Calculated properties

P4/nmm BaHfN2(001) on I-42d CuPN2(101) / r2SCAN+rVV10 / work of separation: 1.72 J/m² / shortest distance across: 1.84 Å / interface dipole: -3.50 eV